CdHgZn₂Se₄ [Pm] was studied in PBEsol+D3(BJ), where its ΔE_f equals -0.40 eV/atom. PdAu₃In₂ [C2/m] was studied in PET-OMat-S (machine-learned potential), where its ΔE_f equals -0.21 eV/atom. Ag₄PtCu₃ [C2/m] was studied in PET-OMat-S (machine-learned potential), where its ΔE_f equals 0.06 eV/atom. Within optB88-vdW, Y₅PtAu₄ [P4/mmm] (remark: doubtful: it includes the strain energy of another functional's geometry) is found to have a ΔE_f of -1.03 eV/atom. CaY₆Se₈ [Fm3̄m] was studied in LDA (remark: doubtful: it includes the strain energy of another functional's geometry), where its ΔE_f equals -1.95 eV/atom. Ta₃VCr₂Co₂ [I4mm] was studied in PET-OMat-S (machine-learned potential), where its ΔE_f equals -0.10 eV/atom. Within r2SCAN+D4, CdZnS2 [Cm] is found to have a ΔE_f of -0.94 eV/atom. Ga₂AlAsSe₃ [Cm] was studied in PBEsol, where its ΔE_f equals -0.55 eV/atom. SrMoF₆ [Fm3̄m] was studied in PBEsol, where its ΔE_f equals -3.00 eV/atom. Within r2SCAN, Ta₃Nb₂N₅ [P6̄m2] is found to have a ΔE_f of -1.33 eV/atom. Within MACE-MPA-0 (machine-learned potential), MgCdZn₄S₆ [Cm] is found to have a ΔE_f of -0.88 eV/atom. Cs₅H₄Br [C2/m] was studied in PET-OMat-S (machine-learned potential), where its ΔE_f equals -0.51 eV/atom.